Simulation summary

Cu2InGaO4 in Pnnm | LDA | volume 11.9 Å³/atom
cubic Mn3ZnC in No. 221, (110) in-plane biaxial strain of -2.4% | PBEsol | volume 10.6 Å³/atom
tetragonal Ba2YAgO4 in No. 123 | WC | volume 19.8 Å³/atom
tetragonal Al5Ni in No. 123 | PBEsol | volume 14.7 Å³/atom